DFT results

Within HSE06 hybrid DFT, orthorhombic strontium europium iron oxide (Sr2EuFeO5) (Fmmm, No. 69) is found to have a magnitude of the largest Eu magnetic moment within atomic spheres of 5.91 Bohr magnetons, a magnitude of the largest Fe magnetic moment within atomic spheres of 3.69 Bohr magnetons and a magnitude of the largest O magnetic moment within atomic spheres of 0.20 Bohr magnetons.
monoclinic sodium chromium rhodium selenide (Na3CrRh2Se6) (C2/m, No. 12) was studied in r2SCAN shifted to the HSE06 gap, where its computed optical absorption onset relative to Eg equals 0.24 eV, its threshold energy for direct absorption of 10 per micrometer equals 2.08 eV, its α at 589 nm (direct transitions only) equals 13 per μm and its theoretical maximum power conversion efficiency of a 0.5 μm thick solar cell from direct absorption equals 20.9 %.
trigonal cesium bismuth gallium oxide (Cs2Bi2Ga2O7) (P-3m1, No. 164) was studied in r2SCAN meta-GGA, where its computed energy gap equals 3.82 eV.
cubic VFe4Sn intermetallic (F-43m, No. 216) was studied in r2SCAN meta-GGA, where its mean V Bader volume equals 12.1 Å³, its mean Fe Bader volume equals 12.9 Å³ and its mean Sn Bader volume equals 19.8 Å³.